Crystal & System & Theory & Remark & Zero-point vibrational energy (ZPVE) correction to the forward barrier height, with H [eV] & Forward-barrier shift from zero-point motion with deuterium [eV] & ZPVE correction to the reverse reaction barrier with H [eV] & ZPE correction to the reverse activation energy (D) [eV] & Zero-point energy contribution to ΔE of reaction, with hydrogen [eV] & ZPE correction to ΔE$_{rxn}$ with D in place of H [eV] \\
\hline
Ge dangling bond with mixed back-bonding (two Si, one Ge) near SiO$_{2}$-covered relaxed Si$_{0.5}$Ge$_{0.5}$(001) & 0.9 Å into the Si0.5Ge0.5 from interface 1, total charge 0, reaction: Ge-H + H′2 → Ge-H′ + HH′ & DFT (r2SCAN) & one path at one site in one model; HSE06 and r2SCAN have different tops; only H's modes are counted; the same calculation in HSE06 missed its lab check & -0.013 & -0.009 & -0.013 & -0.009 & 0.000 & 0.000 \\